## Y2O2S (P-3m1), temperature: 600
Boltzmann equation in PET-MAD, on a structure that the potential relaxed and DFT didn't results
relative coherence contribution to the lattice thermal conductivity at 600 K (BTE, machine-learned potential): 3.29 %
four-phonon scattering rate normalized to the total rate for heat-carrying phonons at 600 K (BTE with MLP force constants): 7.8 %
cutoff MFP giving half of the total lattice thermal conductivity at 600 K by the BTE with a machine-learned force field: 18.2 nm
lattice thermal conductivity along the a axis at 600 K from the Boltzmann transport equation with a machine learning interatomic potential: 7.18 W/(m K)
κ_lat along the b axis at 600 K from the phonon Boltzmann equation with a machine-learned potential: 7.18 W/(m K)
κph ∥ c (600 K, BTE, ML potential): 5.08 W/(m K)

## Sr6ZrO8 (Fm-3m), temperature: 600
Boltzmann equation in PET-MAD, on a structure that the potential relaxed and DFT didn't results
relative coherence contribution to the lattice thermal conductivity at 600 K (BTE, machine-learned potential): 19.68 %
four-phonon scattering rate normalized to the total rate for heat-carrying phonons at 600 K (BTE with MLP force constants): 8.4 %
cutoff MFP giving half of the total lattice thermal conductivity at 600 K by the BTE with a machine-learned force field: 12.4 nm
lattice thermal conductivity along the a axis at 600 K from the Boltzmann transport equation with a machine learning interatomic potential: 2.45 W/(m K)
κ_lat along the b axis at 600 K from the phonon Boltzmann equation with a machine-learned potential: 2.45 W/(m K)
κph ∥ c (600 K, BTE, ML potential): 2.45 W/(m K)